Simulation summary

CrIr5 (P-62m), (10-10) surface, 16.2 Å film
functional: PBEsol
average nearest-neighbour interatomic distance: 2.601 Å
slab thickness d between the centres of the outermost atoms: 14.64 Å
closest atom–atom distance: 2.545 Å

(11$\bar{2}$0) SrPdP surface (P$\bar{6}$m2), 10.2 Å film
functional: r²SCAN
average nearest-neighbour interatomic distance: 2.608 Å
slab thickness d between the centres of the outermost atoms: 8.351 Å
closest atom–atom distance: 2.289 Å

Y6CSe3S2 (C2/m), (010) surface, 11.6 Å film
functional: r²SCAN
average nearest-neighbour interatomic distance: 2.627 Å
slab thickness d between the centres of the outermost atoms: 10.09 Å
closest atom–atom distance: 2.389 Å

(001) Mg$_{5}$Ga$_{2}$ surface (C2/c), 4.5 Å film
functional: PBEsol
average nearest-neighbour interatomic distance: 2.777 Å
slab thickness d between the centres of the outermost atoms: 2.868 Å
closest atom–atom distance: 2.758 Å

(110) Sc$_{2}$InAlN$_{4}$ surface (P4/mmm), 11.1 Å film
functional: HSE06
average nearest-neighbour interatomic distance: 2.100 Å
slab thickness d between the centres of the outermost atoms: 9.133 Å
closest atom–atom distance: 1.981 Å

(001) SrMg$_{2}$Rh surface (Cmcm), 16.0 Å film
functional: r²SCAN
average nearest-neighbour interatomic distance: 2.799 Å
slab thickness d between the centres of the outermost atoms: 14.89 Å
closest atom–atom distance: 2.667 Å

KAgF$_{5}$, (100) thin film, about 13 Å thick (on the ordered crystal's own axes), with Cl for the outermost F
functional: PBEsol
average nearest-neighbour interatomic distance: 2.093 Å
vertical distance between the top and bottom atoms: 12.70 Å
nearest-neighbour distance from a substitution site to the rest of the slab: 2.256 Å

perovskite SrHfS3 (Pnma), (100) surface, 14.1 Å film
functional: HSE06
average nearest-neighbour interatomic distance: 2.551 Å
slab thickness d between the centres of the outermost atoms: 13.12 Å
closest atom–atom distance: 2.339 Å

In$_{4}$NP$_{3}$, (11$\bar{2}$0) thin film, about 10 Å thick, with Sb for the outermost P
functional: PBEsol
average nearest-neighbour interatomic distance: 2.409 Å
vertical distance between the top and bottom atoms: 9.553 Å
nearest-neighbour distance from a substitution site to the rest of the slab: 2.739 Å

(10$\bar{1}$1) Bi surface (P6$_{3}$/mmc), 7.7 Å film
functional: r²SCAN
average nearest-neighbour interatomic distance: 2.983 Å
slab thickness d between the centres of the outermost atoms: 5.979 Å
closest atom–atom distance: 2.947 Å

(110) Sc$_{3}$BiTe$_{2}$ surface (I4/mmm), 5.8 Å film
functional: r²SCAN
average nearest-neighbour interatomic distance: 2.915 Å
slab thickness d between the centres of the outermost atoms: 3.815 Å
closest atom–atom distance: 2.883 Å

TiW$_{2}$Mn, (110) thin film, about 9 Å thick, with Zr for the outermost Ti
functional: PBEsol
average nearest-neighbour interatomic distance: 2.553 Å
vertical distance between the top and bottom atoms: 7.106 Å
nearest-neighbour distance from a substitution site to the rest of the slab: 2.701 Å